Within HSE06+D3(BJ), TaS2 (R-3m) (-2.4% biaxial strain in the (0001) plane) is found to have an average DOS within approximately ±0.2 eV of the Fermi level of 0.356 states/eV per atom, a mean Fermi velocity ⟨v<sub>F</sub>⟩ of 7.138 10⁵ m/s, an elastic strain energy of 16.61 meV atom⁻¹ and an average of the two in-plane principal stresses (tension taken as positive) of -6.174 GPa.

Within r²SCAN+rVV10, Ni<sub>5</sub>In (Cmmm) is found to have an average DOS within approximately ±0.2 eV of the Fermi level of 0.941 states/eV per atom, a spin polarization near the Fermi level of -62.30 % and a largest atomic spin magnetic moment of 0.605 Bohr magnetons.